DFT results

Q: What does rev-vdW-DF2//r²SCAN+rVV10 give for the etch step *Ni + *F → NiF(g) (the Ni is an adatom, and takes F from the terrace) on NiAl(110) with 1.1 F per nm² on its terrace (0.92 nm² slab cell) (remark: not checked against measurements; another form of the site takes a further ligand with no barrier; its electronic state is in doubt)?
A: The activation barrier is 0.16 eV and the reverse activation barrier relative to the adsorbed products is -0.08 eV.

Q: What does r²SCAN+rVV10 give for the reaction NH3(g) → NH2* + H* (dissociative adsorption; NH2 goes to the Ga atom and H to the N atom) at two bonded surface atoms (bare Ga and bare N) on clean GaN(10-10) surface under +3.0% in-plane strain (in-plane supercell area 1.40 nm²) (remark: this method missed its lab check on barriers)?
A: The activation energy with respect to the adsorbed reactant is 0.77 eV, the TS energy vs. separated reactants is -0.80 eV and the activation energy for the back reaction is 1.14 eV.